Calculated properties

tetragonal (P42/nmc) ZrO2 with Gd on 3.12% of the cation sites and Nb on 3.12% of the cation sites (stress-free, one quasi-random Zr30GdNbO64 cell) was studied in DFT-PBEsol (remark: the same calculation in r2SCAN+rVV10 missed its lab check), where its energy referenced to the polar Pca21 structure equals 19.7 meV per formula unit.
Within DFT (r2SCAN), a Zn atom (bonded to 4 O; 2.62 Å from the defect) at interstitial H (charge -1; as H on metal; nearest metals In at 1.8 Å, Ga at 2.4 Å, Zn at 2.6 Å, Zn at 2.7 Å and Ga at 3.3 Å) in amorphous In-Ga-Zn-O (In:Ga:Zn = 1:1:4) (remark: such values missed their lab check; a learned potential made the glass; usually not the lowest form at this charge) is found to have a ⁶⁷Zn C_Q of 17.1 MHz and a η (EFG) of 0.29.
Within RPBE//rev-vdW-DF2, the reaction SiH* → H* + Si* on Rh(111) precovered with 7.9 CO per nm² (1.01 nm² cell) (remark: not checked against measurements) is found to have a reaction energy at infinite separation of the adsorbed species of 0.27 eV.
Within r2SCAN + T-matrix and Boltzmann transport, C replacing P in cubic BP (charge -1, defect conc. 1E20 cm-3, w/o free-carrier scattering) (remark: this method missed its lab check on dopants that give free carriers) is found to have a defect contribution to the mean phonon scattering rate at 1.5 THz of 0.013 ns⁻¹, a defect contribution to the mean phonon scattering rate at 2 THz of 0.040 ns⁻¹, a defect contribution to the mean phonon scattering rate at 3 THz of 0.19 ns⁻¹, a defect contribution to the mean phonon scattering rate at 4 THz of 0.60 ns⁻¹, a defect contribution to the mean phonon scattering rate at 6 THz of 3.6 ns⁻¹ and a defect contribution to the mean phonon scattering rate at 8 THz of 21 ns⁻¹.
NiAs-type CuSn in P6_3/mmc was studied in r2SCAN + Boltzmann transport (remark: this method missed its lab check), where its phonon-limited electron mean free path at 295 K along the a axis, calculated as ρλ divided by the phonon-limited resistivity equals 16.3 nm, its electron mean free path λ along c at 295 K, from the ρλ product and the phonon-limited resistivity equals 14.4 nm, its current-weighted average electronic mean free path in the a direction at 295 K equals 16.8 nm and its current-weighted electron MFP along c at 295 K equals 15.9 nm.
Within r2SCAN+rVV10, Ru adatom (single) on Ru(0001), top layer Ru_3Au in composition (remark: the slab's magnetism may be an artefact; the added element's arrangement is assumed) is found to have an adatom–Ru bond length (shortest) at the lowest-barrier diffusion transition state of 2.32 Å, an adatom z coordinate at the saddle point of the easiest hop, with the clean surface's topmost atom at z = 0 of 1.78 Å, a Bader partial charge at the lowest-barrier hop's transition state of 0.21 e and an unsigned Hirshfeld spin moment of the adatom in the transition state for the easiest hop of 2.51 Bohr magnetons.
the gas-phase dissociation dmamp⁻ → (CH3)2NCH2C(O)CH3 + CH3⁻ (parent molecule: 1-dimethylamino-2-methyl-2-propoxyl radical) was studied in ωB97M-V//ωB97X-D3(BJ) (remark: not checked against measurements), where its reaction energy for dissociation at 0 K equals 2.06 eV.
Within r2SCAN+rVV10, Ti(0001) with adsorbed WF6 and no other surface species or termination layer (molecular adsorbate, areal density 0.84 nm⁻²) (remark: partly dissociated, with a bond stretched by over 18%; the slab's magnetism is unchecked; the slab's magnetism is probably much exaggerated; at best metastable, as a reacted form is lower in r2SCAN+rVV10) is found to have a shortest F_ads–Ti_surf bond distance of 2.21 Å and a largest W-F bond length change, adsorbed minus free molecule of 0.383 Å.
the reaction Al(N(CH3)2)I2* → AlI2* + N(CH3)2* on Al-terminated θ-CuAl2(001) was studied in r2SCAN+rVV10//rev-vdW-DF2 (remark: the same calculation in rev-vdW-DF2 missed its lab check), where its activation barrier relative to the adsorbed reactant equals 1.12 eV and its apparent activation energy relative to the gas-phase reactant equals -1.44 eV.
gaseous PdCl2(cod) (cod: 1,5-cyclooctadiene) was studied in ωB97M-V//PBE0-D3(BJ), where its multiplicity of the most stable spin state equals 1.
the reaction Al(C2H5)(MeCp)* → Al(C2H5)* + (MeCp)* on Al/Sc-terminated Al3Sc(111) was studied in harmonic transition-state theory on r2SCAN+rVV10//rev-vdW-DF2 (remark: the same calculation in rev-vdW-DF2 missed its lab check on barriers), where its log10(k1/s⁻¹), forward step, T = 200 °C equals 11.9, its log10(k1/s⁻¹), forward step, T = 300 °C equals 11.9, its log10(k1/s⁻¹), forward step, T = 400 °C equals 12.0 and its log10 of the backward rate constant in site⁻¹ s⁻¹ at 300 °C and unit coverages equals 4.5.
An O atom (bonded to 4 In at 2.18 to 2.28 Å) in amorphous In2O3 (defect-free, quenched sample 2) was studied in r2SCAN with semicore states (remark: such values missed their lab check; a learned potential made the glass), where its electric quadrupole coupling constant C_Q of the O-17 nucleus equals 0.99 MHz.
Within LAK + defect scattering theory, a vacant W site in W5Si3 in I4/mcm (crystallographic W site with multiplicity 4 and Wyckoff letter b) (remark: not checked against measurements; spin-orbit coupling would change it) is found to have a direction-averaged residual resistivity per atomic percent in the dilute limit of 48.0 μΩ cm per at.%.
gaseous BMe2(NMe2) (name: (dimethylamino)dimethylborane) was studied in ωB97X-D3(BJ), where its vibrational zero-point energy equals 4.413 eV.
Within rev-vdW-DF2//r2SCAN+rVV10, the etch step (*O)3SiBr + HF(g) + H2O(g) → (*O)2SiBrF + *OH + H2O(g) (HF breaking the Si-O back bond, with H2O as the proton's relay) on α-cristobalite SiO2(101) surface with 4.9 single silanols/nm² (in-plane cell area of 1.63 nm²) (remark: not checked against measurements) is found to have a combined adsorption energy E_ads of both molecules in the pre-reaction complex (negative if favourable) of -1.31 eV, an overall reaction energy (isolated reactants to isolated products) of 0.73 eV, a reaction energy from separated reactants to separated products at the most favorable site found of -0.36 eV and a reaction energy ΔEr (free reactants to adsorbed products, desorption excluded) of 0.03 eV.
Within rev-vdW-DF2, the reaction CH2CH* + O* → C2H2* + OH* on Ni(111) is found to have a C-H bond length in the transition state (breaking bond) of 1.41 Å, a H-O separation at the saddle point for the nascent bond of 1.31 Å, a TS imaginary mode frequency with a frozen slab (absolute value) of 1541 1/cm, a Bader charge on the adsorbate in the transition state (net) of -1.17 e and a zero-point energy correction to the forward activation energy of -0.15 eV.